DFT results

The initial uptake of trimethylindium after the inhibitor aniline (100 Pa; a full layer wherever it stays) on clean Mo(110) surface versus an a-SiO$_2$ surface with 4.1 OH groups per nm² (gas-phase precursor at a pressure of 10 Pa) was studied in transition-state theory on optB88-vdW//r²SCAN+rVV10 (no better than guessing on published processes) (remark: r2SCAN+rVV10 missed its lab check on sticking probabilities; first steps on ideal surfaces, not a film's selectivity; one patch of a glass that a learned potential made; the slab has a lower form; this approach missed its lab check on selectivity), where its decadic logarithm of the uptake rate ratio r(Mo(110))/r(SiO$_2$) at 150 °C equals -13.1, its decadic logarithm of the uptake rate ratio r(Mo(110))/r(SiO$_2$) at 250 °C equals -11.7 and its decadic logarithm of the uptake rate ratio r(Mo(110))/r(SiO$_2$) at 350 °C equals -10.5.